Simulation summary

triclinic CrO<sub>8</sub>V<sub>3</sub> (P-1) by r²SCAN+U fit to orders, Monte Carlo -> Curie temperature by the fit to orders 139 K
orthorhombic O<sub>2</sub>V (Pca2<sub>1</sub>), transition: Curie by r²SCAN+U fit to orders, Monte Carlo -> Curie temperature by the fit to orders 248 K
cubic CrKSeTe (F-43m) by r²SCAN+rVV10 fit to orders, Monte Carlo -> Curie temperature by the fit to orders 326 K
tetragonal BrCrTe (I4<sub>1</sub>md) by r²SCAN+rVV10 fit to orders, Monte Carlo -> Curie temperature by the fit to orders 180 K